First-principles data

r2SCAN predicts that MgNi6Si6 (#191) has a nickel 3d occupation number per atom of 8.9, an occupied Ni 3d band center relative to the Fermi level of -2.92 eV, a silicon 3p occupation number per atom of 3.0 and an occupied Si 3p band center relative to the Fermi level of -5.00 eV.